Compound; Symmetry; System; Method; Remark; Result
α-Al2O3; R-3c, rhombohedral; substitutional Mg impurity at the Al site next to a substitutional Zn impurity at the Al site, charge 0, spin 1, about C1 symmetry, nucleus: Zn with 6 O at 1.92 to 2.24 Å, part of the defect, 2.24 Å from the atom with the most spin; r²SCAN on HSE06 geometries; -; net unpaired spin inside the atomic Voronoi polyhedron 0.170 electrons
Al2O3 on GaN(0001); -; "N atom (bonded to 4 Ga at 1.88 to 2.10 Å; 2.5 Å from the defect's centre; 3.6 Å into the GaN from the interface at the Ga face (0001) of GaN) at a Ga vacancy (charge -3; 6.1 Å into the GaN from the interface at the Ga face (0001) of GaN) in a stack"; HSE06 ΔSCF; "atoms' shifts narrowly missed their lab check; one small model of the interface; the glass has partly ordered; not converged with the cell's size"; N 1s core-level shift (CLS) from the mean binding energy inside the GaN in the absence of the defect -1.67 eV
amorphous InGaZnO4 cooled from the melt at 3 K/ps; -; "Ga atom (bonded to 4 O and 1 H; to 4 O without the defect; 1.74 Å from the defect) at interstitial H (charge -1; as H on metal; nearest metals Zn at 1.6 Å, Ga at 1.7 Å, Zn at 3.0 Å, Ga at 3.2 Å and In at 3.3 Å)"; LAK on r²SCAN geometries; "such values missed their lab check; a learned potential made the glass; usually not the lowest form at this charge; the sign means little, as η is near 1"; ⁷¹Ga quadrupole coupling C_Q (eQV_zz/h) 13.4 MHz
AlH3(N(CH3)3) adsorbed on Ru(0001) precovered with 3.1 Me-amd per nm²; -; 1.59 nm² cell, Me-amd: N,N'-dimethylacetamidinate; optB88-vdW//rev-vdW-DF2; a rough estimate, and no saddle; penetration barrier through the adlayer, relative to the gas-phase molecule -0.03 eV
amorphous In-Ga-Zn oxide (In:Ga:Zn = 3:2:1); -; "O atom (bonded to 1 In, 1 Ga and 2 Zn; to 1 Ga and 2 Zn without the defect; 3.30 Å from the defect) at an O vacancy holding one H (charge +1; as H on metal; the missing O was bonded to 1 In, 1 Ga and 1 Zn; nearest metals Ga at 1.7 Å, In at 2.0 Å, Zn at 3.2 Å, Ga at 3.2 Å and In at 3.7 Å)"; r2SCAN; "not checked against measurements; a learned potential made the glass; includes a lasting rearrangement of the glass; without the cell's charged background, about 0.2 eV higher per unit of positive charge; with the core hole its sign may differ"; "initial-state contribution to the O 1s binding energy shift from the average over O atoms in the defect-free film 0.25 eV; defect-induced initial-state shift in the O 1s binding energy of the same atom 0.54 eV"
amorphous oxide with a metal composition of In:Ga:Zn = 1:4:1; -; "O atom (bonded to 3 Ga; 2.92 Å from the defect) at an O vacancy holding two H (charge +2; as one H on metal and a hydroxyl; the missing O was bonded to 1 In, 1 Ga and 1 Zn; nearest metals Ga at 2.1 Å, Zn at 2.2 Å, In at 2.7 Å, Ga at 2.8 Å and Zn at 3.1 Å)"; LAK on r²SCAN geometries; "such values missed their lab check; a learned potential made the glass; the sign means little, as η is near 1"; ¹⁷O quadrupolar coupling constant C_Q 3.53 MHz
RuF5(ads) → RuF4(ads) + F(ads) on RuAl(100) (Al termination, Ru precoverage 22.3 nm⁻²); -; surface cell area 1.07 nm²; harmonic transition-state theory on optB88-vdW//rev-vdW-DF2; "the same calculation in rev-vdW-DF2 missed its lab check on clean surfaces' barriers; the layer has a lower arrangement that the search missed; counts from the reactant's rearranged layer; the layer is metastable; may be too fast, as any rise to the separated fragments isn't counted; further bonds break past the saddle"; common logarithm of the reaction probability per molecule striking the surface from the gas at 300 °C 0.0
α-cristobalite SiO2(101) with 4.9 single silanols per nm²; -; those unreacted O-H bonds that were held in place (1 per cell) around the step O-H* + MoOCl4 → O-MoOCl3* + HCl, 1.6 nm² cell; finite-field PBEsol; "not checked against measurements; each bond is taken as a local mode"; total stretching-mode intensity I_IR before the reaction step (surface-normal field) 2 km/mol